{"compound": "CN₄Si₂", "space_group": "Aea2, #41", "system": "Ir_Si", "method": "DD-RSH-CAM", "dNN(Ir–N) at q = -1 [Å]": 1.98, "off-centre displacement of the Ir atom at charge -1 [Å]": 0.43, "dNN(Ir–N) at q = -2 [Å]": 2.04, "off-centre displacement of the Ir atom at charge -2 [Å]": 0.41, "dNN(Ir–N) at q = -4 [Å]": 1.97, "off-centre displacement of the Ir atom at charge -4 [Å]": 1.15}
{"compound": "scandium aluminum nitride (ScAl₇N₈)", "space_group": "Cm, #8", "system": "Ir_Al, ordered alloy, Wyckoff position 2a, coordinated by 4 N at an average distance of 1.91 Å", "method": "DD-RSH-CAM", "dNN(Ir–N) at q = +3 [Å]": 1.85, "off-centre displacement of the Ir atom at charge +3 [Å]": 0.28, "dNN(Ir–N) at q = +2 [Å]": 1.87, "off-centre displacement of the Ir atom at charge +2 [Å]": 0.36, "dNN(Ir–N) at q = +1 [Å]": 1.96, "off-centre displacement of the Ir atom at charge +1 [Å]": 0.36}